DFT results

| compound | symmetry | case | method | remark | result |
|---|---|---|---|---|---|
| Si(001)–Si4O5N2 interface | - | N atom (bonded to 3 Si at 1.74 to 1.87 Å; 2.6 Å from the defect's centre; 1.9 Å into the amorphous Si4O5N2 from the interface) at a Si dangling bond (backed by three Si, a centre of the Pb family) with added OH (charge 0; 0.7 Å into the Si from the interface) in a stack | r2SCAN ΔSCF on HSE06 geometries | atoms' shifts narrowly missed their lab check; one small model of the interface | defect-induced shift in the N 1s binding energy of the same atom 0.19 eV |
| Al2O3 on (0001)-oriented GaN | - | N atom (bonded to 1 N at 1.26 Å and 2 Ga at 2.02 to 2.08 Å; 1.6 Å from the defect's centre; 5.7 Å into the GaN from the interface at the N face (000-1) of GaN) at a Ga vacancy (charge +3; 4.2 Å into the GaN from the interface at the N face (000-1) of GaN) in a stack | HSE06 ΔSCF | atoms' shifts narrowly missed their lab check; one small model of the interface; the glass has partly ordered; atoms move off their sites; not converged with the cell's size | N 1s binding energy shift referenced to the average in the interior of defect-free GaN 2.64 eV |
| Ir(111), with a quarter layer of O in fcc hollows (2×2) | - | N atom (in C10H28N5Ta; bonded to H, 2 C and Ta) of reacted Ta(NMe2)5 (split into C10H28N5Ta (on Ir and O) and 2 × H (on Ir)), coverage 0.98 per nm² | r2SCAN ΔSCF on r2SCAN+rVV10 geometries | not checked against measurements; other products may be lower | core-level N 1s binding-energy shift (relative to N bonded to 2 C and Ta in gaseous Ta(NMe2)5, a mean over 5 such atoms, after adding the adsorbate-free surface's work function) 2.21 eV; initial-state part of the N 1s shift (relative to N bonded to 2 C and Ta in gaseous Ta(NMe2)5, a mean over 5 such atoms, after adding the adsorbate-free surface's work function) 3.15 eV; final-state (screening) part of the N 1s shift (relative to N bonded to 2 C and Ta in gaseous Ta(NMe2)5, a mean over 5 such atoms, after adding the adsorbate-free surface's work function) -0.94 eV |
| Mo(110), with half a layer of O in threefold hollows (2×1) | - | N atom (bonded to 2 C and Hf) of intact adsorbed HfCp(NMe2)3, coverage 0.89 per nm² | RPBE ΔSCF on r2SCAN+rVV10 geometries | not checked against measurements; at best metastable, as a reacted form is lower; the hole is probably overscreened in this small cell | core-level N 1s binding-energy shift (relative to N bonded to 2 C and Hf in gaseous HfCp(NMe2)3, a mean over 3 such atoms, after adding the adsorbate-free surface's work function) -0.05 eV |
| h-boron nitride | - | C–B complex (C_N–B_N), at the measured lattice, charge +1, atom: N with 3 B at 1.45 to 1.49 Å, 2.8 Å from the defect | r2SCAN ΔSCF | such values missed their lab check | N 1s XPS chemical shift relative to the defect-free host 1.24 eV; initial-state term of ΔEB(N 1s) (defective minus perfect crystal) 1.50 eV; final-state term of the N 1s CLS (referenced to the defect-free bulk) -0.26 eV |
| beta-silicon nitride | P6_3/m, No. 176 | Mg–Hf complex (Mg_Si–Hf_Si), charge 0, atom: N with 1 Si at 1.65 Å, 1 Hf at 1.87 Å and 1 Mg at 1.92 Å, 1.9 Å from the defect | HSE06 ΔSCF on r2SCAN geometries | such values missed their lab check | N 1s BE shift referenced to the same crystallographic site in the pristine host -2.09 eV; N 1s BE shift referenced to the mean over N sites in the pristine host -1.99 eV |
| clean Ta(110) | - | N atom (in C4H12NSi; bonded to 2 C and Si, and to Ta of the surface) of reacted SiMe2(NMe2)2 (split into C4H12NSi (on Ta), C2H5N (on Ta) and H (on Ta)), surface coverage 0.81 nm⁻² | RPBE ΔSCF on r2SCAN+rVV10 geometries | not checked against measurements; other products may be lower | EB(N 1s) + Φ(adsorbate-free surface) − EB(N 1s, N bonded to 2 C and Si in SiMe2(NMe2)2 gas) 0.15 eV |
| F/Si(100)-(2×1) (1 ML, one F per dimer atom) | - | N atom (in C9H17HfN2; bonded to 2 C and Hf; one of 2 alike) of reacted HfCp(NMe2)3 (split into C9H17FHfN2 (with F from the slab, with no bond to the surface) and C2H6N (on Si)), surface coverage 0.85 nm⁻² | HSE06 ΔSCF on r2SCAN+rVV10 geometries | not checked against measurements; other products may be lower | N 1s core-level shift (CLS) vs. N bonded to 2 C and Hf in gas-phase CpHf(NMe2)3, averaged over 3 such atoms 0.60 eV |
| Ru(0001) with one hcp-bound O atom per four top-layer Ru atoms (2×2 periodicity) | - | N atom (bonded to 2 C and Hf; one of 2 alike) of intact adsorbed Hf(NEtMe)4, surface coverage 0.57 nm⁻² | PBEsol ΔSCF on r2SCAN+rVV10 geometries | not checked against measurements | core-level N 1s binding-energy shift (relative to N bonded to 2 C and Hf in gaseous Hf(NEtMe)4, after adding the adsorbate-free surface's work function) 0.36 eV |
| wurtzite gallium nitride | - | interstitial W atom, charge 0, atom: N with 4 Ga at 1.95 to 1.96 Å, 4.2 Å from the defect | r2SCAN ΔSCF | such values missed their lab check; metastable, as the same atoms form a lower defect | N 1s XPS chemical shift relative to the defect-free host 0.15 eV; initial-state term of ΔEB(N 1s) (defective minus perfect crystal) 0.21 eV; final-state term of the N 1s CLS (referenced to the defect-free bulk) -0.06 eV |
| bare AlN(10-10) | - | N atom (in C10H24N3W; bonded to C and W, and to Al of the surface) of reacted W(NtBu)2(NMe2)2 (split into C10H24N3W (on Al and N) and C2H6N (on Al)), coverage 0.59 per nm² | HSE06 ΔSCF on r2SCAN+rVV10 geometries | not checked against measurements; other products may be lower | core-level N 1s binding-energy shift (relative to N bonded to C and W in gaseous W(NtBu)2(NMe2)2) 0.48 eV |
| bare TiN (100) substrate | - | N atom (in C2H6N; bonded to 2 C, and to Ti of the surface) of the adsorbed product of the step ZrCp(NMe2)3 → Zr(C5H5)(NMe2)2* + NMe2*, surface coverage 0.86 nm⁻² | r2SCAN ΔSCF on r2SCAN+rVV10 geometries | not checked against measurements; the program warned about the relaxation's electronic state; the product may have lower forms; the hole is probably overscreened in this small cell | core-level N 1s binding-energy shift (relative to N bonded to 2 C and Zr in gaseous ZrCp(NMe2)3, a mean over 3 such atoms, after adding the adsorbate-free surface's work function) -2.12 eV; final-state (screening) part of the N 1s shift (relative to N bonded to 2 C and Zr in gaseous ZrCp(NMe2)3, a mean over 3 such atoms, after adding the adsorbate-free surface's work function) -1.89 eV |
| TiN(001)/monoclinic HfO2(010)/TiN(001) capacitor | - | N atom (bonded to 1 N at 1.40 Å and 4 Ti at 1.99 to 2.13 Å; 2.5 Å from the defect's centre; 0.3 Å into the electrode from the electrode's outer plane) at interstitial O (2.3 Å into the electrode from the electrode's outer plane) in a stack | PBEsol ΔSCF on r2SCAN geometries | atoms' shifts narrowly missed their lab check; one small model of the interface; the stack has a lower, rebuilt form; includes a wider rearrangement of the stack; atoms move off their sites | defect-induced shift in the N 1s binding energy of the same atom 0.95 eV; initial-state component of the N 1s CLS vs. the same atom in the defect-free cell 0.66 eV; final-state term of ΔEB(N 1s) relative to the same atom in the defect-free model 0.29 eV |
| SiO2/Si3N4 | - | N atom (bonded to 3 Si at 1.77 to 1.81 Å; 4.6 Å from the defect's centre; 5.2 Å into the amorphous Si3N4 from the other interface) at an N vacancy (charge 0; spin moment 1 μB; 6.2 Å into the amorphous Si3N4 from the interface) in a stack | PBEsol ΔSCF on HSE06 geometries | atoms' shifts narrowly missed their lab check; one small model of the interface; the mean of any spin-split line | defect-induced shift in the N 1s binding energy of the same atom 0.24 eV |
| slab of Al0.25Ga0.75N with Si3N4-covered polar faces | - | N atom (bonded to 3 Si at 1.70 to 1.86 Å; 1.9 Å from the defect's centre; 3.6 Å into the amorphous Si3N4 from the interface at the N face (000-1) of Al0.25Ga0.75N) at a Si dangling bond (backed by three N) (charge -1; 5.2 Å into the amorphous Si3N4 from the interface at the N face (000-1) of Al0.25Ga0.75N) in a stack | PBEsol ΔSCF on HSE06 geometries | atoms' shifts narrowly missed their lab check; one small model of the interface; includes this model's interface dipole | N 1s binding energy shift referenced to the average in the interior of defect-free Al0.25Ga0.75N -1.21 eV; N 1s binding energy shift due to initial-state effects, relative to the line averaged over the Al0.25Ga0.75N interior before the defect is introduced -1.65 eV; core-hole screening term in the nitrogen 1s photoemission shift from the mean line inside the Al0.25Ga0.75N before the defect is introduced 0.44 eV |
| bare Ti(0001) | - | N atom (in C4H10NSi; bonded to 2 C and Si) of reacted SiMe2(NMe2)2 (split into C4H10NSi (on Ti), 2 × H (on Ti) and C2H6N (on Ti)), coverage 0.84 per nm² | r2SCAN ΔSCF on r2SCAN+rVV10 geometries | not checked against measurements; other products may be lower; the hole is probably overscreened in this small cell | EB(N 1s) + Φ(adsorbate-free surface) − EB(N 1s, N bonded to 2 C and Si in SiMe2(NMe2)2 gas) -0.22 eV; final-state (screening) part of the N 1s shift (relative to N bonded to 2 C and Si in gaseous SiMe2(NMe2)2, after adding the adsorbate-free surface's work function) -2.02 eV |
| (101) surface of α-cristobalite SiO2 with a single-silanol density of 4.9 nm⁻² | - | N atom (in Cl3H2NTa; bonded to 2 H and Ta) of the adsorbed product of the step O-TaCl4* + NH3 → O-TaCl3(NH2)* + HCl (earlier: TaCl5 binds at O-H and loses Cl as HCl), surface coverage 0.61 nm⁻² | PBEsol ΔSCF on r2SCAN+rVV10 geometries | not checked against measurements; the product may have lower forms | XPS chemical shift of N 1s vs. N bonded to 3 H in NH3(g) -0.99 eV |
| hydroxylated bixbyite In2O3(111), with 3.4 bridging OH per nm² | - | N atom (in C4H13N2OSn; bonded to 2 C and Sn, and to In of the surface) of the adsorbed product of the step O-Sn(NMe2)3* + H2O → O-Sn(NMe2)2(OH)* + HNMe2 (earlier: Sn(NMe2)4 binds at O-H and loses NMe2 as HNMe2), coverage 0.56 per nm² | PBEsol ΔSCF on r2SCAN+rVV10 geometries | not checked against measurements; the product may have lower forms | shift in N 1s binding energy from that of N bonded to 2 C and Sn in tetrakis(dimethylamido)tin(IV) vapour -0.76 eV |
| bare amorphous InGaZnO4 | - | N atom (bonded to 2 C and Hf) of intact adsorbed HfCp(NMe2)3, coverage 0.86 per nm² | HSE06 ΔSCF on r2SCAN+rVV10 geometries | not checked against measurements; one small patch, and a learned potential made the glass | N 1s core-level shift (CLS) vs. N bonded to 2 C and Hf in gas-phase CpHf(NMe2)3, averaged over 3 such atoms 0.43 eV |
| bare GaAs(110) | - | N atom (in C2H6N; bonded to 2 C, and to Ga of the surface) of the adsorbed product of the step Ti(NMe2)4 → Ti(NMe2)3* + NMe2*, coverage 0.74 per nm² | HSE06 ΔSCF on r2SCAN+rVV10 geometries | not checked against measurements; the product may have lower forms | ΔBE(N 1s) vs. N bonded to 2 C and Ti in Ti(NMe2)4(g) -0.68 eV |